At the LAK level, Fe2NiPb in P4/mmm shows a DOS near E_F (about ±0.2 eV) of 0.678 states/eV per atom, a Fermi velocity averaged over the Fermi surface of 4.368 10⁵ m/s, an electron spin polarization in an energy window around E_F of -50.25 % and a highest spin moment of any atom of 3.138 μ_B.
At the HSE06 level, AgAlPtSc in F-43m, cubic (in the unit cell of ScPtCuAl) shows a DOS near E_F (about ±0.2 eV) of 0.355 states/eV per atom, a Fermi velocity averaged over the Fermi surface of 7.198 10⁵ m/s, a shear modulus (VRH average) of 48.71 GPa, an E_Hill of 134.6 GPa, an elastic stiffness coefficient c11 of 225.4 GPa and an elastic stiffness coefficient c12 of 171.1 GPa.
At the v2-sregTM level, NbPtSe2Te2 in P-3m1, trigonal shows a DOS near E_F (about ±0.2 eV) of 0.416 states/eV per atom.
According to r2SCAN, FeGaU in P-62m, hexagonal (remark: doubtful) has a DOS near E_F (about ±0.2 eV) of 1.281 states/eV per atom, an electron spin polarization in an energy window around E_F of 48.81 % and a highest spin moment of any atom of 2.024 μ_B.